Relaxed structures from a DFT study of an N vacancy near the interface of SiO2 on the polar faces of Al0.25Ga0.75N

They can include metastable forms and reference structures, such as a clean host or a free molecule. Learned potentials proposed many of the starting structures, and made any amorphous part.

A periodic cell (Al20Ga59H6N74O73Si33, charge +1), relaxed in r2SCAN:
265
Lattice="11.4786 0 0 -0.4415 11.4701 0 0.8757 -0.6175 24.9292" pbc="T T T"
N 2.297 8.831 0.45
N 8.503 7.16 0.491
N 4.629 11.064 0.589
N 9.407 4.146 0.693
N 6.248 4.876 0.748
N 3.291 5.704 0.725
N 0.164 6.437 0.71
N 5.426 7.92 0.707
N 7.791 10.322 0.846
N 1.883 0.409 0.874
N 10.378 1.124 0.935
N 7.231 1.894 0.874
N 1.037 3.387 0.857
N 10.756 9.555 0.854
N 4.136 2.691 0.962
Ga 10.3 7.703 1.235
Ga 4.084 9.305 1.173
Ga 3.745 0.845 1.31
Ga 11.157 4.692 1.343
Ga 8.037 5.393 1.255
Al 5.019 6.141 1.349
Ga 1.92 7.023 1.268
Ga 7.248 8.511 1.271
Al 1.052 10.062 1.284
Ga 6.798 0.078 1.351
Ga 9.02 2.383 1.41
Ga 2.785 3.965 1.435
Al 9.491 10.85 1.443
Al 0.596 1.65 1.463
Ga 5.915 3.157 1.505
N 8.04 5.447 3.248
N 10.278 7.719 3.22
N 4.108 9.232 3.226
N 1.108 9.981 3.208
N 6.78 0.085 3.308
N 3.732 0.852 3.293
N 0.632 1.643 3.33
N 11.177 4.688 3.292
N 5.012 6.211 3.272
N 1.98 7.014 3.263
N 7.176 8.484 3.251
N 9.447 10.79 3.32
N 8.98 2.401 3.357
N 5.916 3.206 3.421
N 2.816 4 3.373
Al 5.432 7.986 3.628
Ga 1.953 0.328 3.884
Ga 10.33 1.121 3.939
Ga 9.401 4.205 3.931
Al 6.334 4.971 3.928
Al 3.262 5.751 3.916
Ga 0.167 6.479 3.881
Ga 8.528 7.211 3.899
Al 2.381 8.758 3.886
Ga 10.787 9.498 3.869
Ga 7.667 10.278 3.924
Ga 4.582 11.031 3.92
Ga 7.218 1.874 3.975
Ga 4.128 2.654 3.951
Ga 1.036 3.434 3.956
N 1.944 0.34 5.832
N 6.328 4.995 5.824
N 3.267 5.786 5.82
N 2.424 8.74 5.817
N 10.781 9.509 5.819
N 10.319 1.104 5.874
N 7.193 1.838 5.912
N 4.124 2.652 5.892
N 1.008 3.451 5.888
N 9.449 4.214 5.879
N 0.193 6.456 5.857
N 8.512 7.248 5.854
N 7.602 10.28 5.883
N 4.607 10.993 5.891
Al 1.933 6.985 6.439
Al 6.771 0.087 6.503
Ga 3.696 0.853 6.496
Ga 0.62 1.626 6.487
Ga 8.987 2.396 6.47
Ga 5.902 3.192 6.504
Ga 2.796 3.967 6.471
Al 11.191 4.7 6.467
Ga 8.092 5.459 6.532
Ga 5.044 6.288 6.533
Ga 10.307 7.746 6.477
Ga 7.149 8.477 6.525
Al 4.082 9.312 6.521
Ga 1.049 10.043 6.478
Ga 9.432 10.771 6.464
N 11.191 4.673 8.349
N 1.934 6.967 8.332
N 6.764 0.11 8.394
N 3.68 0.89 8.444
N 0.658 1.579 8.427
N 8.984 2.386 8.386
N 2.819 3.927 8.401
N 10.282 7.775 8.42
N 4.179 9.235 8.394
N 1.074 10.097 8.438
N 9.443 10.767 8.395
N 5.872 3.234 8.453
N 8.042 5.447 8.48
N 5.066 6.258 8.519
N 7.13 8.483 8.48
Ga 10.316 1.104 8.992
Ga 7.216 1.915 9.043
Al 4.123 2.683 8.96
Ga 9.426 4.166 9.035
Ga 0.125 6.466 8.964
Ga 2.369 8.755 8.959
Ga 7.666 10.29 9.024
Al 1.965 0.375 9.075
Ga 1.037 3.395 9.053
Ga 3.271 5.692 9.055
Ga 8.524 7.238 9.125
Ga 10.782 9.542 9.104
Ga 4.569 11.061 9.064
Al 6.331 4.953 9.155
Al 5.425 8.012 9.191
N 4.093 2.733 10.792
N 10.307 1.121 10.892
N 9.439 4.106 10.943
N 0.16 6.494 10.884
N 2.365 8.688 10.886
N 7.701 10.293 10.937
N 2.003 0.396 11.019
N 7.26 1.92 10.99
N 0.999 3.312 10.995
N 3.207 5.727 11.035
N 4.538 11.03 11.038
N 6.322 4.937 11.109
N 8.541 7.249 11.06
N 10.836 9.585 11.098
Al 1.877 6.954 11.238
N 5.346 8.085 11.166
Ga 6.803 0.117 11.544
Ga 11.203 4.674 11.54
Ga 3.815 1.015 11.554
Al 0.557 1.543 11.581
Al 9.029 2.372 11.575
Ga 5.825 3.086 11.598
Ga 1.187 10.063 11.619
Ga 9.44 10.837 11.573
Ga 2.754 3.894 11.672
Ga 8.168 5.41 11.679
Ga 7.225 8.544 11.71
Al 3.947 9.345 11.688
Ga 4.98 6.216 11.822
Ga 10.336 7.745 11.765
O 5.062 1.963 13.041
O 2.666 9.78 13.124
O 11.719 0.945 13.193
H 2.805 3.785 13.189
O 6.952 -0.062 13.311
O 9.318 2.129 13.264
O 11.403 5.147 13.274
H 10.541 7.861 13.278
O 8.708 5.26 13.388
O 7.532 8.913 13.475
O 4.989 6.025 13.642
O 9.095 11.033 13.748
Si 10.304 1.08 13.98
Si 7.507 10.408 14.064
Si 10.096 5.239 14.204
O 3.266 7.699 14.582
Si 5.203 2.271 14.656
Si 3.006 9.284 14.693
O 6.386 3.408 14.76
O 4.407 10.034 14.909
Si 4.13 6.364 14.967
O 3.731 2.725 15.148
O 10.158 3.995 15.226
O 10.108 6.552 15.187
O 2.988 5.238 15.254
O 10.631 1.454 15.513
O 5.606 1.014 15.573
O 6.925 10.478 15.582
O 1.153 3.236 15.692
Si 2.686 3.753 15.833
O 1.903 9.546 15.841
O 7.754 5.597 15.886
Si 5.374 10.913 15.867
Si 11.068 2.954 16.027
Si 7.119 4.083 16.058
O 5.028 6.612 16.333
Si 8.95 6.672 16.293
O 8.644 8.271 16.523
O 8.126 3.017 16.741
O 10.931 9.658 16.654
O 5.907 4.289 17.12
Si 0.974 9.392 17.181
O 2.973 3.78 17.401
Si 9.482 9.395 17.358
O 4.87 10.562 17.353
O 10.615 3.069 17.589
O 8.626 10.75 17.634
Si 5.576 5.782 17.657
O 9.461 6.18 17.751
O 1.078 7.928 17.916
Si 9.056 2.973 18.082
O 1.441 10.529 18.261
O 6.908 6.291 18.483
O 4.378 5.648 18.724
Si 3.128 4.612 18.756
Si 5.369 -0.46 18.907
O 8.868 1.594 18.881
Si 8.414 5.784 18.925
O 9.885 8.913 18.858
Si 8.473 0.041 18.961
O 1.82 5.535 18.987
O 4.487 0.891 19.123
O 8.559 4.171 19.072
O 6.899 -0.08 19.162
Si 1.377 7.062 19.281
Si 1.688 -0.371 19.782
O 3.402 3.438 19.822
O 4.451 9.724 19.795
O 2.099 1.181 19.979
O 2.595 7.813 20.032
Si 3.584 1.857 20.082
Si 9.953 9.843 20.196
O 11.195 10.866 20.211
O 8.887 6.501 20.292
O 11.567 6.89 20.271
O 8.658 10.788 20.275
Si 3.27 9.108 20.722
O 2.156 10.276 20.837
Si 10.176 7.126 21.05
O 10.029 8.716 21.336
O 4.339 1.893 21.511
O 5.793 -0.261 22.076
O 3.651 8.658 22.25
Si 5.252 1.153 22.59
O 10.108 6.449 22.56
O 5.353 4.164 23.247
O 6.151 8.634 23.19
O 11.488 4.265 23.293
O 2.754 4.696 23.343
O 1.549 7.311 23.25
O 6.457 1.917 23.375
O 10.196 1.903 23.395
O 8.788 4.102 23.392
O 7.403 6.242 23.406
O 1.558 0.883 23.508
O 4.69 6.593 23.549
Si 2.694 8.38 23.544
Ga 6.033 10.38 23.512
O 8.22 -0.568 23.567
O 8.737 8.314 23.593
O 10.356 10.336 23.624
O 4.144 0.639 23.744
Ga 7.029 3.694 23.718
Ga 1.191 5.568 23.674
Si 8.966 6.724 23.673
O 2 9.86 23.684
Si 10.215 3.449 23.8
Si 4.205 5.06 23.846
Si 6.156 7.223 23.842
Ga 11.291 0.584 23.876
Si 2.724 -0.058 24.037
Si 8.88 9.849 23.996
H 8.07 1.25 24.777
H 1.943 2.758 24.76
H 11.577 9.032 24.761
H 5.102 2.118 24.876

A periodic cell (Al20Ga59H6N74O73Si33, charge +2, net moment 1 μB), relaxed in r2SCAN:
265
Lattice="11.4786 0 0 -0.4415 11.4701 0 0.8757 -0.6175 24.9292" pbc="T T T"
N 2.287 8.834 0.432
N 8.522 7.156 0.482
N 4.635 11.098 0.582
N 9.409 4.149 0.688
N 6.261 4.855 0.73
N 3.279 5.687 0.711
N 0.172 6.436 0.701
N 5.428 7.91 0.801
N 10.755 9.557 0.849
N 7.799 10.343 0.829
N 1.885 0.411 0.868
N 10.381 1.128 0.927
N 7.238 1.893 0.871
N 1.033 3.386 0.852
N 4.138 2.698 0.959
Ga 4.05 9.354 1.115
Ga 8.04 5.391 1.245
Ga 10.317 7.702 1.228
Ga 7.314 8.53 1.233
Ga 3.74 0.858 1.307
Ga 11.159 4.694 1.333
Al 5.007 6.074 1.319
Ga 1.925 7.022 1.254
Al 1.048 10.068 1.275
Ga 6.803 0.083 1.35
Ga 9.026 2.386 1.402
Ga 2.776 3.957 1.433
Al 9.498 10.86 1.434
Al 0.596 1.65 1.454
Ga 5.921 3.146 1.5
N 8.039 5.451 3.247
N 5.007 6.194 3.242
N 10.282 7.72 3.217
Al 5.422 7.992 3.239
N 7.193 8.493 3.223
N 4.088 9.258 3.181
N 1.106 9.985 3.203
N 6.783 0.085 3.309
N 3.731 0.858 3.293
N 0.632 1.645 3.325
N 11.177 4.691 3.287
N 1.986 7.016 3.257
N 9.448 10.793 3.315
N 8.981 2.405 3.353
N 5.918 3.208 3.42
N 2.814 4.002 3.373
Ga 1.952 0.331 3.878
Ga 10.332 1.126 3.93
Ga 4.128 2.657 3.946
Ga 1.033 3.435 3.95
Ga 9.402 4.208 3.926
Al 6.333 4.976 3.918
Al 3.264 5.753 3.903
Ga 0.172 6.479 3.872
Ga 8.527 7.215 3.885
Al 2.383 8.763 3.87
Ga 10.788 9.501 3.861
Ga 7.669 10.279 3.91
Ga 4.582 11.033 3.907
Ga 7.222 1.876 3.971
N 1.945 0.342 5.831
N 6.333 4.99 5.823
N 3.263 5.778 5.817
N 8.528 7.244 5.85
N 2.421 8.743 5.81
N 10.78 9.511 5.817
N 10.324 1.113 5.869
N 7.2 1.832 5.91
N 4.125 2.658 5.891
N 1.002 3.45 5.885
N 9.448 4.219 5.879
N 0.203 6.454 5.853
N 7.616 10.293 5.878
N 4.609 11.001 5.885
Al 1.936 6.988 6.443
Al 6.772 0.088 6.509
Ga 3.689 0.867 6.499
Ga 0.621 1.627 6.492
Ga 8.991 2.4 6.473
Ga 5.91 3.166 6.509
Ga 2.778 3.948 6.478
Al 11.191 4.701 6.47
Ga 8.097 5.457 6.544
Ga 10.338 7.743 6.481
Ga 1.038 10.052 6.484
Ga 9.456 10.792 6.468
Ga 4.992 6.107 6.613
Ga 7.335 8.537 6.599
Al 4.001 9.391 6.562
N 1.937 6.966 8.332
N 6.767 0.109 8.398
N 3.683 0.89 8.445
N 0.661 1.577 8.43
N 8.986 2.385 8.388
N 2.819 3.927 8.406
N 11.193 4.674 8.351
N 10.286 7.776 8.424
N 4.175 9.237 8.403
N 1.077 10.096 8.442
N 9.445 10.767 8.397
N 5.875 3.233 8.455
N 8.043 5.447 8.487
N 5.061 6.243 8.543
N 7.141 8.485 8.5
Ga 10.32 1.105 9.004
Al 4.125 2.683 8.972
Ga 9.432 4.162 9.045
Ga 0.129 6.465 8.978
Ga 2.359 8.747 8.985
Al 1.968 0.375 9.088
Ga 7.221 1.915 9.055
Ga 1.034 3.391 9.065
Ga 3.249 5.686 9.091
Ga 10.784 9.544 9.123
Ga 7.674 10.311 9.054
Ga 4.573 11.072 9.085
Al 6.343 4.939 9.183
Ga 8.542 7.225 9.153
Al 5.424 8.013 9.197
N 4.095 2.735 10.8
N 10.308 1.118 10.899
N 9.441 4.105 10.948
N 0.16 6.495 10.893
N 2.364 8.682 10.902
N 2.009 0.398 11.027
N 7.262 1.92 10.998
N 0.998 3.311 11.002
N 7.706 10.295 10.953
N 4.54 11.031 11.048
N 6.325 4.933 11.123
N 3.201 5.726 11.055
N 8.545 7.248 11.076
N 10.84 9.587 11.111
N 5.348 8.084 11.164
Al 1.872 6.954 11.284
Ga 6.805 0.12 11.561
Ga 3.819 1.019 11.579
Al 0.558 1.539 11.592
Al 9.032 2.37 11.587
Ga 5.825 3.083 11.617
Ga 11.203 4.673 11.554
Ga 1.191 10.069 11.647
Ga 9.446 10.839 11.608
Ga 2.752 3.887 11.688
Ga 8.172 5.406 11.697
Ga 7.225 8.543 11.723
Al 3.947 9.346 11.702
Ga 4.982 6.215 11.837
Ga 10.341 7.748 11.785
O 5.055 1.949 13.043
O 2.656 9.795 13.126
O 11.718 0.925 13.197
H 2.8 3.768 13.202
O 6.956 -0.063 13.324
O 9.325 2.122 13.271
O 11.414 5.156 13.281
H 10.549 7.866 13.297
O 8.721 5.253 13.394
O 7.529 8.909 13.484
O 4.992 6.019 13.648
O 9.095 11.026 13.749
Si 10.308 1.074 13.993
Si 7.504 10.402 14.078
Si 10.107 5.238 14.217
O 3.257 7.696 14.546
Si 5.198 2.266 14.664
Si 3.002 9.281 14.694
O 6.384 3.401 14.751
O 4.41 10.023 14.898
Si 4.119 6.365 14.966
O 3.726 2.726 15.144
O 10.164 3.987 15.225
O 2.977 5.237 15.245
O 10.112 6.551 15.193
O 10.634 1.447 15.523
O 5.597 1.005 15.574
O 6.918 10.472 15.592
O 1.152 3.23 15.696
Si 2.682 3.753 15.834
O 1.906 9.539 15.844
O 7.75 5.601 15.875
Si 5.364 10.905 15.87
Si 11.068 2.949 16.038
Si 7.112 4.088 16.05
O 5.008 6.624 16.332
Si 8.945 6.674 16.293
O 8.643 8.274 16.517
O 10.931 9.655 16.647
O 8.119 3.025 16.736
O 5.893 4.299 17.102
Si 0.971 9.387 17.181
O 4.848 10.551 17.348
O 2.976 3.783 17.398
Si 9.483 9.396 17.353
O 10.606 3.07 17.595
O 8.63 10.753 17.627
Si 5.563 5.788 17.652
O 9.45 6.179 17.75
O 1.074 7.921 17.909
Si 9.044 2.975 18.081
O 1.435 10.521 18.265
O 6.897 6.294 18.474
O 4.37 5.65 18.724
Si 3.122 4.612 18.755
Si 5.362 -0.468 18.901
O 8.852 1.596 18.876
Si 8.399 5.784 18.92
O 9.886 8.914 18.854
Si 8.468 0.04 18.951
O 1.81 5.53 18.987
O 6.894 -0.092 19.145
O 4.483 0.884 19.124
O 8.543 4.172 19.071
Si 1.369 7.057 19.274
Si 1.684 -0.376 19.784
O 3.396 3.436 19.818
O 4.45 9.715 19.793
O 2.094 1.177 19.979
O 2.585 7.808 20.031
Si 3.577 1.855 20.074
Si 9.946 9.845 20.191
O 11.193 10.861 20.221
O 8.869 6.502 20.289
O 11.556 6.893 20.263
O 8.652 10.791 20.268
Si 3.265 9.101 20.713
O 2.157 10.272 20.839
Si 10.164 7.129 21.034
O 10.008 8.716 21.333
O 4.331 1.896 21.507
O 5.788 -0.263 22.063
O 3.652 8.647 22.244
O 10.103 6.447 22.547
Si 5.245 1.153 22.575
O 5.36 4.16 23.239
O 1.529 7.321 23.247
O 11.491 4.263 23.291
O 2.756 4.71 23.314
O 6.13 8.654 23.317
O 6.457 1.905 23.368
O 10.187 1.904 23.396
O 8.791 4.113 23.384
O 7.4 6.252 23.449
O 8.238 -0.557 23.538
O 1.562 0.899 23.51
Si 2.678 8.388 23.524
Ga 6.047 10.421 23.508
O 4.705 6.588 23.584
O 8.739 8.314 23.602
O 10.373 10.337 23.613
O 4.147 0.642 23.741
Ga 7.036 3.674 23.696
Ga 1.19 5.572 23.654
Si 8.975 6.722 23.664
O 1.994 9.869 23.675
Si 10.216 3.453 23.791
Si 4.206 5.051 23.829
Ga 11.295 0.59 23.86
Si 6.158 7.219 23.899
Si 2.725 -0.051 24.028
Si 8.893 9.859 23.973
H 8.079 1.249 24.773
H 1.939 2.753 24.755
H 11.576 9.034 24.756
H 5.102 2.121 24.873

A periodic cell (Al20Ga59H6N74O73Si33, charge +3), relaxed in r2SCAN:
265
Lattice="11.4786 0 0 -0.4415 11.4701 0 0.8757 -0.6175 24.9292" pbc="T T T"
N 2.282 8.833 0.415
N 8.533 7.151 0.469
N 4.637 11.122 0.575
N 9.41 4.15 0.676
N 6.268 4.84 0.714
N 3.272 5.674 0.697
N 0.179 6.433 0.685
N 1.03 3.384 0.838
N 10.753 9.555 0.836
N 7.802 10.351 0.812
N 1.886 0.412 0.856
N 10.381 1.13 0.912
N 7.243 1.889 0.86
N 5.429 7.897 0.862
N 4.138 2.703 0.95
Ga 4.029 9.386 1.075
Ga 8.042 5.388 1.23
Ga 1.929 7.02 1.234
Ga 10.328 7.698 1.21
Ga 7.357 8.538 1.212
Ga 6.807 0.084 1.34
Ga 3.735 0.868 1.294
Ga 11.159 4.694 1.314
Al 4.999 6.026 1.305
Al 1.044 10.07 1.254
Al 0.595 1.649 1.436
Ga 9.029 2.388 1.384
Ga 2.768 3.951 1.42
Al 9.502 10.865 1.414
Ga 5.925 3.136 1.487
Al 5.417 7.991 3.031
N 8.038 5.451 3.239
N 5.007 6.188 3.224
N 1.989 7.016 3.248
N 10.284 7.718 3.205
N 7.192 8.491 3.205
N 4.085 9.263 3.155
N 1.103 9.986 3.189
N 6.784 0.083 3.303
N 3.729 0.861 3.285
N 0.632 1.644 3.31
N 8.982 2.407 3.341
N 11.176 4.691 3.275
N 9.448 10.793 3.3
N 5.92 3.205 3.412
N 2.811 4.001 3.364
Al 2.388 8.765 3.842
Ga 10.788 9.501 3.838
Ga 1.95 0.331 3.859
Ga 10.332 1.128 3.907
Ga 4.127 2.659 3.927
Ga 1.029 3.434 3.93
Ga 9.402 4.209 3.911
Al 6.33 4.979 3.897
Al 3.27 5.754 3.88
Ga 0.176 6.477 3.852
Ga 8.525 7.217 3.859
Ga 7.669 10.271 3.882
Ga 4.579 11.028 3.879
Ga 7.226 1.873 3.953
N 1.943 0.342 5.82
N 6.34 4.979 5.814
N 3.261 5.774 5.807
N 0.216 6.447 5.84
N 8.546 7.233 5.836
N 2.407 8.746 5.795
N 10.769 9.509 5.802
N 10.327 1.123 5.851
N 7.208 1.819 5.897
N 4.126 2.672 5.879
N 0.992 3.446 5.87
N 9.445 4.221 5.87
N 7.623 10.301 5.862
N 4.606 11.017 5.87
Al 1.938 6.988 6.44
Al 6.772 0.084 6.505
Ga 3.678 0.898 6.487
Ga 0.618 1.628 6.484
Ga 8.995 2.403 6.465
Ga 5.924 3.129 6.5
Ga 2.749 3.928 6.471
Al 11.188 4.698 6.462
Ga 8.103 5.452 6.546
Ga 10.374 7.73 6.471
Ga 1.005 10.062 6.477
Ga 9.474 10.819 6.456
Al 3.847 9.538 6.61
Ga 4.933 5.87 6.681
Ga 7.559 8.599 6.658
N 11.194 4.673 8.343
N 1.937 6.962 8.325
N 6.766 0.107 8.392
N 3.683 0.887 8.434
N 0.661 1.573 8.421
N 8.987 2.382 8.379
N 5.875 3.232 8.444
N 2.818 3.926 8.398
N 10.285 7.774 8.414
N 4.17 9.233 8.386
N 1.078 10.092 8.434
N 9.444 10.763 8.384
N 8.042 5.443 8.486
N 5.056 6.229 8.54
N 7.144 8.483 8.486
Ga 10.321 1.103 9.004
Al 4.124 2.681 8.973
Ga 9.437 4.155 9.044
Ga 0.129 6.46 8.982
Ga 2.343 8.733 9.001
Al 1.968 0.374 9.091
Ga 7.226 1.914 9.057
Ga 1.029 3.386 9.066
Ga 3.224 5.682 9.114
Ga 10.781 9.543 9.13
Ga 7.676 10.326 9.068
Ga 4.578 11.082 9.097
Al 6.354 4.926 9.199
Ga 8.552 7.21 9.166
Al 5.421 8.011 9.184
N 4.096 2.734 10.796
N 10.307 1.113 10.894
N 9.44 4.101 10.944
N 0.158 6.495 10.892
N 2.361 8.675 10.908
N 2.012 0.397 11.023
N 7.261 1.919 10.995
N 0.995 3.307 10.999
N 7.708 10.293 10.955
N 4.54 11.029 11.047
N 6.326 4.928 11.124
N 3.193 5.723 11.063
N 8.544 7.245 11.078
N 5.347 8.08 11.143
N 10.84 9.587 11.11
Al 1.864 6.95 11.318
Ga 6.806 0.12 11.568
Ga 3.82 1.021 11.594
Al 0.557 1.534 11.591
Al 9.034 2.366 11.588
Ga 5.823 3.078 11.626
Ga 11.2 4.669 11.558
Ga 9.449 10.838 11.627
Ga 2.748 3.878 11.693
Ga 8.174 5.401 11.703
Ga 7.222 8.541 11.722
Al 3.945 9.345 11.704
Ga 1.192 10.073 11.663
Ga 4.981 6.212 11.838
Ga 10.341 7.748 11.792
O 5.05 1.936 13.037
O 2.648 9.808 13.119
O 11.716 0.9 13.187
H 2.798 3.748 13.204
O 6.957 -0.066 13.324
O 9.331 2.111 13.267
O 11.428 5.166 13.277
H 10.547 7.871 13.302
O 8.737 5.251 13.389
O 7.521 8.902 13.479
O 4.997 6.016 13.642
O 9.094 11.015 13.742
Si 10.311 1.064 13.996
Si 7.5 10.393 14.082
Si 10.121 5.237 14.219
O 3.252 7.694 14.505
Si 5.196 2.262 14.663
O 6.385 3.395 14.732
Si 2.999 9.279 14.687
O 4.411 10.016 14.879
Si 4.112 6.365 14.955
O 3.725 2.727 15.133
O 10.172 3.976 15.211
O 2.971 5.236 15.224
O 10.12 6.55 15.192
O 10.64 1.439 15.521
O 5.594 0.998 15.566
O 6.912 10.463 15.591
O 1.153 3.223 15.688
Si 2.68 3.753 15.826
O 1.91 9.531 15.839
O 7.75 5.605 15.854
Si 5.357 10.897 15.865
Si 11.071 2.943 16.037
Si 7.11 4.093 16.033
O 4.993 6.634 16.321
Si 8.944 6.675 16.285
O 8.646 8.276 16.503
O 10.935 9.653 16.636
O 8.116 3.032 16.722
O 5.883 4.308 17.074
Si 0.97 9.382 17.178
Si 9.486 9.396 17.343
O 4.829 10.542 17.337
O 2.977 3.788 17.387
O 10.6 3.07 17.588
Si 5.554 5.793 17.638
O 8.635 10.754 17.612
O 9.444 6.178 17.742
O 1.073 7.915 17.9
Si 9.036 2.977 18.071
O 1.434 10.515 18.262
O 6.89 6.296 18.456
Si 3.12 4.612 18.747
O 4.366 5.651 18.713
O 9.888 8.914 18.845
Si 8.465 0.039 18.935
O 8.84 1.596 18.861
Si 8.39 5.783 18.909
Si 4.915 10.996 18.889
O 1.805 5.525 18.982
O 6.891 -0.103 19.122
O 4.481 0.879 19.115
O 8.532 4.172 19.062
Si 1.365 7.052 19.266
Si 1.683 -0.38 19.78
O 3.394 3.433 19.807
O 4.449 9.709 19.784
O 2.092 1.173 19.973
O 2.58 7.802 20.027
Si 3.573 1.853 20.06
Si 9.942 9.846 20.181
O 11.193 10.857 20.222
O 8.858 6.501 20.28
O 11.549 6.894 20.254
O 8.649 10.793 20.254
Si 3.264 9.097 20.7
O 2.157 10.269 20.836
Si 10.155 7.131 21.016
O 9.992 8.716 21.325
O 4.327 1.898 21.496
O 5.784 -0.267 22.048
O 3.656 8.64 22.235
O 10.099 6.446 22.532
Si 5.241 1.152 22.558
O 5.365 4.154 23.229
O 1.52 7.324 23.237
O 11.494 4.26 23.281
O 2.757 4.713 23.292
O 6.457 1.894 23.358
O 10.177 1.903 23.39
O 8.791 4.121 23.373
O 6.105 8.667 23.419
O 8.247 -0.554 23.512
O 1.562 0.905 23.502
O 7.395 6.256 23.472
Si 2.672 8.39 23.503
Ga 6.053 10.445 23.498
Ga 1.191 5.573 23.63
O 4.713 6.582 23.6
O 8.732 8.311 23.6
O 10.38 10.333 23.604
O 4.149 0.642 23.732
Ga 7.041 3.66 23.672
Si 8.978 6.719 23.652
O 1.99 9.87 23.666
Ga 11.294 0.591 23.836
Si 10.215 3.454 23.776
Si 4.206 5.041 23.813
Si 6.156 7.211 23.932
Si 2.725 -0.048 24.012
Si 8.897 9.86 23.951
H 1.937 2.749 24.741
H 11.574 9.032 24.742
H 8.084 1.245 24.762
H 5.102 2.124 24.863
